r²SCAN+rVV10 predicts that wurtzite-structure AlN containing 8.33 at.% beryllium and 8.33 at.% titanium relative to total cations (stress-free, one quasi-random Al40Be4Ti4N48 cell) has a static dielectric tensor component ε11 = ε22 at constant strain (3 ∥ c) of 8.86 and a static k value along c at fixed strain of 11.51. LDA gives wurtzite-phase AlN in which arsenic occupies 8.33% of the anion positions (stress-free, Al48N44As4 cell) a static dielectric tensor component ε11 = ε22 at constant strain (3 ∥ c) of 9.05 and a static k value along c at fixed strain of 11.41.